{"formula": "triclinic Ba2SrCaSe3S", "sg": "P1", "xc": "r2SCAN", "hole mass (harmonic mean over directions) [m_e]": 0.552}
{"formula": "tetragonal PoGa2Se4", "sg": "I4/m", "xc": "OFR2", "hole mass (harmonic mean over directions) [m_e]": 0.855}
{"formula": "InSiS3", "sg": "C2/m", "xc": "r²SCAN+rVV10", "remark": "doubtful", "hole mass (harmonic mean over directions) [m_e]": 1.008}
{"formula": "triclinic Sb3AsN4O4", "sg": "P1", "xc": "mBJ", "hole mass (harmonic mean over directions) [m_e]": 3.193}